[rev-vdW-DF2] LiBiS (space group P21/m): compression modulus = 24 GPa
[TM] CrRh2Pb (space group I4/mmm): magnetic moment per atom = 0.00 Bohr magnetons per atom
[r2SCAN meta-GGA] MoReS3Se (space group P3m1): spin polarization near EF = 65.99 %, largest atomic spin magnetic moment = 0.779 Bohr magnetons
[r2SCAN+rVV10] PdAu5Ag4 (space group Cmmm): electronic density of states near the Fermi level (within about 0.2 eV) = 0.248 states/eV per atom